Calculated properties

crystal & symmetry & case & theory & remark & highest-frequency Γ mode without LO–TO splitting [cm-1] \\
\hline
Al$_2$NP & R3m & uniaxial strain ∥ [1$\bar{1}$00]: -0.5% & PET-OMAD-S (machine-learned potential) & without LO-TO splitting & 647 \\